Relaxed structures from a DFT study of Ni(PF3)4 adsorbed on Ni/Si-terminated NiSi(111) precovered with 7.8 Ni per nm²

They can include metastable forms and reference structures, such as a clean host or a free molecule. Learned potentials proposed many of the starting structures, and made any amorphous part.

A slab (F12Ni69P4Si64), relaxed in rev-vdW-DF2 with the first 68 atoms held:
149
Lattice="12.7812 0 0 -2.3901 12.0786 0 0 0 27.5" pbc="T T F"
Si 12.391 1.375 6
Si 5.402 4.395 6
Si 11.195 7.415 6
Si 4.207 10.434 6
Ni 7.761 0.351 6.214
Ni 0.773 3.371 6.214
Ni 6.566 6.391 6.214
Ni -0.422 9.41 6.214
Si 2.795 2.331 6.349
Si 8.588 5.351 6.349
Si 1.6 8.37 6.349
Si 7.393 11.39 6.349
Si 8.068 2.721 6.425
Si 1.08 5.741 6.425
Si 6.873 8.76 6.425
Si -0.115 11.78 6.425
Ni 10.09 1.681 6.56
Ni 3.102 4.701 6.56
Ni 8.895 7.721 6.56
Ni 1.907 10.74 6.56
Si 5.46 0.657 6.774
Si 11.253 3.677 6.774
Si 4.265 6.697 6.774
Si 10.058 9.716 6.774
Ni 4.741 2.824 7.511
Ni 10.534 5.844 7.511
Ni 3.546 8.863 7.511
Ni 9.339 11.883 7.511
Ni 1.213 1.257 7.78
Ni 7.007 4.277 7.78
Ni 0.018 7.296 7.78
Ni 5.811 10.316 7.78
Si 7.483 0.404 8.517
Si 0.494 3.424 8.517
Si 6.288 6.443 8.517
Si -0.701 9.463 8.517
Ni 8.646 2.4 8.731
Ni 1.658 5.42 8.731
Ni 7.451 8.439 8.731
Ni 0.463 11.459 8.731
Si 10.668 1.36 8.866
Si 3.16 1.75 8.942
Si 3.68 4.379 8.866
Si 8.953 4.77 8.942
Si 9.473 7.399 8.866
Si 1.965 7.789 8.942
Si 2.485 10.419 8.866
Si 7.758 10.809 8.942
Ni 5.182 0.71 9.077
Ni 10.975 3.73 9.077
Ni 3.987 6.749 9.077
Ni 9.78 9.769 9.077
Si 6.345 2.706 9.291
Si -0.643 5.725 9.291
Si 5.15 8.745 9.291
Si -1.838 11.765 9.291
Ni -0.167 1.853 10.028
Ni 5.627 4.873 10.028
Ni -1.362 7.892 10.028
Ni 4.432 10.912 10.028
Ni 9.087 0.286 10.296
Ni 2.099 3.305 10.296
Ni 7.892 6.325 10.296
Ni 0.903 9.345 10.296
Si 8.368 2.453 11.033
Si 1.38 5.472 11.033
Si 7.173 8.492 11.033
Si 0.185 11.512 11.033
Ni 3.725 1.433 11.271
Ni 9.524 4.459 11.275
Ni 2.509 7.5 11.284
Ni 8.317 10.505 11.297
Si 11.058 0.759 11.42
Si 11.559 3.36 11.41
Si 4.09 3.758 11.411
Si 4.557 6.404 11.376
Si 9.869 6.79 11.411
Si 10.353 9.403 11.405
Si 5.75 0.339 11.472
Si 2.834 9.857 11.459
Ni 6.105 2.707 11.585
Ni -0.894 5.738 11.599
Ni 4.874 8.799 11.595
Ni -2.099 11.796 11.589
Si 1.408 1.757 11.83
Si 7.186 4.775 11.822
Si 0.164 7.814 11.844
Si 5.988 10.829 11.838
Ni 7.703 0.928 12.54
Ni 0.714 3.945 12.538
Ni 6.479 6.965 12.54
Ni 2.957 5.224 12.643
Ni -0.521 10.014 12.57
Ni 9.935 2.217 12.671
Ni 8.734 8.229 12.664
Ni 1.673 11.328 12.777
Ni 4.123 7.199 13.508
Ni 11.618 0.419 13.649
Si 3.293 1.461 13.611
Ni 4.672 3.322 13.615
Ni 11.187 4.098 13.595
Si 9.024 4.559 13.576
Ni 10.408 6.449 13.642
Si 1.982 7.695 13.582
Ni 9.963 10.125 13.58
Si 7.795 10.642 13.611
Ni 3.383 9.591 13.68
Ni 5.504 0.88 13.793
Ni 1.009 1.806 14.046
Si 5.64 8.762 14.039
Si 6.93 2.579 14.118
Ni 6.801 4.789 14.053
Si -0.123 5.739 14.051
Ni -0.25 7.966 14.108
Ni 5.546 10.961 14.089
Si -1.276 11.688 14.078
Si 2.422 3.693 14.296
Si 9.386 0.732 14.405
Si 8.186 6.711 14.401
Si 1.12 9.835 14.468
Si 4.549 5.322 14.625
Si 10.275 8.325 14.848
Si 11.533 2.305 14.868
Ni 2.138 5.875 14.878
Ni 7.883 8.86 14.921
Ni 9.143 2.861 14.991
Ni 6.093 6.904 15.14
Ni 0.371 3.899 15.176
Si 3.367 11.262 15.297
Ni 1.002 12.035 15.275
Ni 7.401 0.862 15.444
Ni -0.98 9.965 15.531
F 4.174 2.797 16.654
Ni 1.715 10.043 16.701
P 3.508 1.371 16.873
F 4.335 8.148 16.939
F 8.962 10.523 16.927
F 2.307 6.849 16.968
P 10.545 10.571 17.114
P 2.8 8.362 17.284
F -2.189 12.059 17.635
F 2.246 1.871 17.676
F 4.437 1.007 18.111
F 10.579 9.824 18.505
P 1.092 10.461 18.73
F 2.967 8.116 18.841
F 0.046 11.542 19.221
F 0.446 9.219 19.465
F 2.227 10.774 19.783

A slab (F12Ni69P4Si64), relaxed in rev-vdW-DF2 with the first 68 atoms held:
149
Lattice="12.7812 0 0 -2.3901 12.0786 0 0 0 27.5" pbc="T T F"
Si 12.391 1.375 6
Si 5.402 4.395 6
Si 11.195 7.415 6
Si 4.207 10.434 6
Ni 7.761 0.351 6.214
Ni 0.773 3.371 6.214
Ni 6.566 6.391 6.214
Ni -0.422 9.41 6.214
Si 2.795 2.331 6.349
Si 8.588 5.351 6.349
Si 1.6 8.37 6.349
Si 7.393 11.39 6.349
Si 8.068 2.721 6.425
Si 1.08 5.741 6.425
Si 6.873 8.76 6.425
Si -0.115 11.78 6.425
Ni 10.09 1.681 6.56
Ni 3.102 4.701 6.56
Ni 8.895 7.721 6.56
Ni 1.907 10.74 6.56
Si 5.46 0.657 6.774
Si 11.253 3.677 6.774
Si 4.265 6.697 6.774
Si 10.058 9.716 6.774
Ni 4.741 2.824 7.511
Ni 10.534 5.844 7.511
Ni 3.546 8.863 7.511
Ni 9.339 11.883 7.511
Ni 1.213 1.257 7.78
Ni 7.007 4.277 7.78
Ni 0.018 7.296 7.78
Ni 5.811 10.316 7.78
Si 7.483 0.404 8.517
Si 0.494 3.424 8.517
Si 6.288 6.443 8.517
Si -0.701 9.463 8.517
Ni 8.646 2.4 8.731
Ni 1.658 5.42 8.731
Ni 7.451 8.439 8.731
Ni 0.463 11.459 8.731
Si 10.668 1.36 8.866
Si 3.16 1.75 8.942
Si 3.68 4.379 8.866
Si 8.953 4.77 8.942
Si 9.473 7.399 8.866
Si 1.965 7.789 8.942
Si 2.485 10.419 8.866
Si 7.758 10.809 8.942
Ni 5.182 0.71 9.077
Ni 10.975 3.73 9.077
Ni 3.987 6.749 9.077
Ni 9.78 9.769 9.077
Si 6.345 2.706 9.291
Si -0.643 5.725 9.291
Si 5.15 8.745 9.291
Si -1.838 11.765 9.291
Ni -0.167 1.853 10.028
Ni 5.627 4.873 10.028
Ni -1.362 7.892 10.028
Ni 4.432 10.912 10.028
Ni 9.087 0.286 10.296
Ni 2.099 3.305 10.296
Ni 7.892 6.325 10.296
Ni 0.903 9.345 10.296
Si 8.368 2.453 11.033
Si 1.38 5.472 11.033
Si 7.173 8.492 11.033
Si 0.185 11.512 11.033
Ni 3.719 1.448 11.291
Ni 9.51 4.468 11.295
Ni 2.528 7.483 11.279
Ni 8.323 10.503 11.284
Si 5.753 0.347 11.405
Si 11.061 0.756 11.419
Si 11.544 3.368 11.41
Si 4.066 3.784 11.423
Si 4.563 6.386 11.418
Si 9.861 6.801 11.427
Si 10.356 9.406 11.411
Si 2.882 9.811 11.418
Ni 6.085 2.735 11.603
Ni -0.902 5.754 11.605
Ni 4.897 8.768 11.602
Ni -2.093 11.793 11.604
Si 1.385 1.77 11.829
Si 7.175 4.792 11.825
Si 0.196 7.806 11.827
Si 5.984 10.822 11.828
Ni 7.678 0.929 12.547
Ni 0.688 3.955 12.548
Ni -0.497 9.989 12.55
Ni 6.481 6.984 12.556
Ni 9.92 2.198 12.665
Ni 2.936 5.24 12.677
Ni 8.722 8.25 12.68
Ni 1.746 11.257 12.663
Ni 5.35 1.088 13.577
Si 3.192 1.574 13.598
Ni 11.136 4.088 13.595
Si 8.972 4.592 13.601
Ni 4.2 7.1 13.628
Si 2.031 7.598 13.58
Ni 3.429 9.461 13.649
Ni 9.962 10.147 13.587
Si 7.801 10.623 13.584
Ni 11.594 0.422 13.657
Ni 4.599 3.447 13.657
Ni 10.383 6.447 13.662
Ni 0.963 1.85 14.062
Si 6.853 2.689 14.067
Ni 6.73 4.898 14.054
Si -0.138 5.678 14.07
Ni -0.204 7.871 14.063
Ni 5.573 10.873 14.059
Si -1.315 11.734 14.077
Si 5.696 8.661 14.152
Si 9.367 0.697 14.403
Si 2.374 3.736 14.411
Si 8.119 6.761 14.394
Si 1.204 9.757 14.403
Si 10.315 8.346 14.828
Si 3.306 11.365 14.831
Si 11.472 2.301 14.882
Ni 9.081 2.839 14.947
Si 4.495 5.315 14.893
Ni 0.913 11.901 14.945
Ni 2.079 5.871 14.954
Ni 7.904 8.898 14.97
Ni 7.293 0.868 15.221
Ni -0.871 9.926 15.239
Ni 0.298 3.885 15.256
Ni 6.095 6.876 15.485
F 4.139 9.224 17.13
F 8.248 4.84 17.194
F 7.706 9.798 17.347
F 6.009 3.94 17.411
F 3.064 7.079 17.358
P 4.292 7.885 17.942
P 6.899 5.115 17.968
F 9.223 8.065 18.048
P 7.733 8.518 18.294
Ni 6.195 7.076 18.403
F 7.329 4.367 19.306
F 3.541 8.384 19.251
F 7.987 9.314 19.641
P 5.992 6.883 20.515
F 4.981 5.83 21.105
F 7.265 6.488 21.351
F 5.549 8.137 21.353

A slab (F12Ni69P4Si64), relaxed in rev-vdW-DF2 with the first 68 atoms held:
149
Lattice="12.7812 0 0 -2.3901 12.0786 0 0 0 27.5" pbc="T T F"
Si 12.391 1.375 6
Si 5.402 4.395 6
Si 11.195 7.415 6
Si 4.207 10.434 6
Ni 7.761 0.351 6.214
Ni 0.773 3.371 6.214
Ni 6.566 6.391 6.214
Ni -0.422 9.41 6.214
Si 2.795 2.331 6.349
Si 8.588 5.351 6.349
Si 1.6 8.37 6.349
Si 7.393 11.39 6.349
Si 8.068 2.721 6.425
Si 1.08 5.741 6.425
Si 6.873 8.76 6.425
Si -0.115 11.78 6.425
Ni 10.09 1.681 6.56
Ni 3.102 4.701 6.56
Ni 8.895 7.721 6.56
Ni 1.907 10.74 6.56
Si 5.46 0.657 6.774
Si 11.253 3.677 6.774
Si 4.265 6.697 6.774
Si 10.058 9.716 6.774
Ni 4.741 2.824 7.511
Ni 10.534 5.844 7.511
Ni 3.546 8.863 7.511
Ni 9.339 11.883 7.511
Ni 1.213 1.257 7.78
Ni 7.007 4.277 7.78
Ni 0.018 7.296 7.78
Ni 5.811 10.316 7.78
Si 7.483 0.404 8.517
Si 0.494 3.424 8.517
Si 6.288 6.443 8.517
Si -0.701 9.463 8.517
Ni 8.646 2.4 8.731
Ni 1.658 5.42 8.731
Ni 7.451 8.439 8.731
Ni 0.463 11.459 8.731
Si 10.668 1.36 8.866
Si 3.16 1.75 8.942
Si 3.68 4.379 8.866
Si 8.953 4.77 8.942
Si 9.473 7.399 8.866
Si 1.965 7.789 8.942
Si 2.485 10.419 8.866
Si 7.758 10.809 8.942
Ni 5.182 0.71 9.077
Ni 10.975 3.73 9.077
Ni 3.987 6.749 9.077
Ni 9.78 9.769 9.077
Si 6.345 2.706 9.291
Si -0.643 5.725 9.291
Si 5.15 8.745 9.291
Si -1.838 11.765 9.291
Ni -0.167 1.853 10.028
Ni 5.627 4.873 10.028
Ni -1.362 7.892 10.028
Ni 4.432 10.912 10.028
Ni 9.087 0.286 10.296
Ni 2.099 3.305 10.296
Ni 7.892 6.325 10.296
Ni 0.903 9.345 10.296
Si 8.368 2.453 11.033
Si 1.38 5.472 11.033
Si 7.173 8.492 11.033
Si 0.185 11.512 11.033
Ni 3.717 1.451 11.293
Ni 9.511 4.468 11.292
Ni 2.531 7.477 11.268
Ni 8.326 10.502 11.283
Si 5.751 0.346 11.396
Si 11.063 0.753 11.419
Si 11.541 3.367 11.408
Si 4.057 3.796 11.434
Si 4.561 6.383 11.444
Si 9.859 6.806 11.436
Si 10.358 9.406 11.413
Si 2.892 9.799 11.414
Ni 6.078 2.735 11.604
Ni -0.904 5.758 11.608
Ni 4.902 8.755 11.598
Ni -2.091 11.789 11.605
Si 1.387 1.767 11.825
Si 7.176 4.787 11.808
Si 0.211 7.801 11.823
Si 5.99 10.812 11.823
Ni 7.676 0.919 12.539
Ni 0.683 3.953 12.543
Ni -0.489 9.98 12.545
Ni 6.481 6.988 12.551
Ni 9.918 2.192 12.668
Ni 2.927 5.262 12.699
Ni 8.716 8.267 12.691
Ni 1.754 11.24 12.651
Ni 5.341 1.088 13.56
Si 3.183 1.566 13.604
Ni 11.129 4.087 13.592
Si 8.958 4.577 13.592
Si 2.073 7.54 13.58
Ni 3.448 9.409 13.64
Ni 9.979 10.135 13.601
Si 7.807 10.589 13.588
Ni 11.589 0.403 13.653
Ni 4.582 3.446 13.666
Ni 10.372 6.439 13.671
Ni 4.275 7.029 13.737
Ni 6.691 4.912 14.016
Ni -0.19 7.852 14.047
Ni 5.572 10.842 14.045
Ni 0.95 1.841 14.053
Si 6.842 2.694 14.055
Si -0.129 5.665 14.08
Si -1.308 11.726 14.083
Si 5.718 8.631 14.234
Si 8.102 6.768 14.344
Si 9.363 0.677 14.388
Si 2.356 3.732 14.403
Si 1.217 9.723 14.362
Si 10.343 8.334 14.845
Si 3.315 11.341 14.776
Si 11.462 2.288 14.867
Ni 9.074 2.822 14.947
Ni 0.929 11.871 14.927
Si 4.493 5.239 15.023
Ni 2.12 5.857 15.016
Ni 7.936 8.889 15.014
Ni 7.285 0.855 15.188
Ni -0.841 9.911 15.232
Ni 0.287 3.869 15.258
Ni 6.146 6.771 15.64
F 8.065 4.78 16.76
F 2.842 9.252 17.118
F 2.389 6.91 17.231
F 7.823 9.849 17.156
P 7.05 5.907 17.361
F 5.719 10.874 17.645
P 3.44 7.97 17.835
Ni 5.505 7.699 18.021
P 6.488 9.541 18.026
F 8.235 6.546 18.219
F 6.435 4.827 18.371
F 2.674 8.155 19.212
F 7.091 10.046 19.4
P 5.574 7.052 20.029
F 4.635 5.879 20.508
F 6.897 6.602 20.755
F 5.118 8.142 21.075

A slab (F12Ni69P4Si64), relaxed in rev-vdW-DF2 with the first 68 atoms held:
149
Lattice="12.7812 0 0 -2.3901 12.0786 0 0 0 27.5" pbc="T T F"
Si 12.391 1.375 6
Si 5.402 4.395 6
Si 11.195 7.415 6
Si 4.207 10.434 6
Ni 7.761 0.351 6.214
Ni 0.773 3.371 6.214
Ni 6.566 6.391 6.214
Ni -0.422 9.41 6.214
Si 2.795 2.331 6.349
Si 8.588 5.351 6.349
Si 1.6 8.37 6.349
Si 7.393 11.39 6.349
Si 8.068 2.721 6.425
Si 1.08 5.741 6.425
Si 6.873 8.76 6.425
Si -0.115 11.78 6.425
Ni 10.09 1.681 6.56
Ni 3.102 4.701 6.56
Ni 8.895 7.721 6.56
Ni 1.907 10.74 6.56
Si 5.46 0.657 6.774
Si 11.253 3.677 6.774
Si 4.265 6.697 6.774
Si 10.058 9.716 6.774
Ni 4.741 2.824 7.511
Ni 10.534 5.844 7.511
Ni 3.546 8.863 7.511
Ni 9.339 11.883 7.511
Ni 1.213 1.257 7.78
Ni 7.007 4.277 7.78
Ni 0.018 7.296 7.78
Ni 5.811 10.316 7.78
Si 7.483 0.404 8.517
Si 0.494 3.424 8.517
Si 6.288 6.443 8.517
Si -0.701 9.463 8.517
Ni 8.646 2.4 8.731
Ni 1.658 5.42 8.731
Ni 7.451 8.439 8.731
Ni 0.463 11.459 8.731
Si 10.668 1.36 8.866
Si 3.16 1.75 8.942
Si 3.68 4.379 8.866
Si 8.953 4.77 8.942
Si 9.473 7.399 8.866
Si 1.965 7.789 8.942
Si 2.485 10.419 8.866
Si 7.758 10.809 8.942
Ni 5.182 0.71 9.077
Ni 10.975 3.73 9.077
Ni 3.987 6.749 9.077
Ni 9.78 9.769 9.077
Si 6.345 2.706 9.291
Si -0.643 5.725 9.291
Si 5.15 8.745 9.291
Si -1.838 11.765 9.291
Ni -0.167 1.853 10.028
Ni 5.627 4.873 10.028
Ni -1.362 7.892 10.028
Ni 4.432 10.912 10.028
Ni 9.087 0.286 10.296
Ni 2.099 3.305 10.296
Ni 7.892 6.325 10.296
Ni 0.903 9.345 10.296
Si 8.368 2.453 11.033
Si 1.38 5.472 11.033
Si 7.173 8.492 11.033
Si 0.185 11.512 11.033
Ni 3.728 1.442 11.28
Ni 9.512 4.469 11.291
Ni 2.519 7.489 11.301
Ni 8.322 10.501 11.273
Si 5.76 0.346 11.414
Si 11.071 0.748 11.419
Si 11.547 3.367 11.402
Si 4.077 3.771 11.416
Si 4.553 6.389 11.408
Si 9.857 6.808 11.427
Si 10.35 9.404 11.426
Si 2.868 9.825 11.433
Ni 6.093 2.731 11.605
Ni -0.906 5.753 11.604
Ni 4.888 8.777 11.606
Ni -2.088 11.783 11.598
Si 1.389 1.758 11.826
Si 7.18 4.789 11.826
Si 0.184 7.809 11.825
Si 5.996 10.823 11.826
Ni 7.693 0.925 12.548
Ni 0.69 3.944 12.546
Ni 6.476 6.976 12.548
Ni -0.512 10.002 12.54
Ni 9.933 2.193 12.657
Ni 2.934 5.208 12.66
Ni 8.728 8.27 12.682
Ni 1.725 11.281 12.69
Ni 11.629 0.38 13.645
Ni 5.381 1.076 13.596
Si 3.211 1.539 13.582
Ni 11.142 4.107 13.574
Si 8.984 4.586 13.6
Ni 4.131 7.111 13.588
Si 1.966 7.617 13.612
Si 7.847 10.597 13.577
Ni 4.607 3.425 13.652
Ni 10.383 6.469 13.663
Ni 3.378 9.47 13.667
Ni 10.034 10.09 13.676
Ni 0.979 1.786 14.049
Si 6.878 2.668 14.081
Ni 6.75 4.861 14.055
Si -0.146 5.721 14.069
Ni -0.288 7.941 14.052
Si 5.641 8.695 14.074
Ni 5.599 10.885 14.059
Si -1.259 11.646 14.211
Si 9.397 0.685 14.382
Si 2.381 3.699 14.388
Si 8.158 6.749 14.406
Si 1.086 9.795 14.367
Si 11.497 2.291 14.814
Ni 9.11 2.828 14.942
Si 4.476 5.313 14.86
Ni 2.087 5.847 14.935
Si 3.346 11.359 14.851
Si 10.27 8.305 14.955
Ni 7.864 8.881 14.961
Ni 0.956 11.919 15.005
Ni 7.334 0.862 15.244
Ni 0.307 3.881 15.197
Ni 6.079 6.895 15.245
Ni -0.875 9.807 15.656
F 8.842 11.543 16.915
F 1.497 8.541 17.036
F 3.34 0.803 17.174
F -0.611 7.262 17.282
F 1.093 1.554 17.505
P -0.002 8.705 17.563
F 8.68 9.315 17.78
P 2.031 0.389 18.013
P 9.56 10.617 17.972
Ni -1.126 10.514 18.174
F 0.476 8.239 19.057
F 8.801 11.166 19.25
F 2.496 1.073 19.363
P -0.964 10.232 20.278
F -1.554 8.944 20.958
F 0.437 10.278 20.984
F -1.694 11.312 21.163
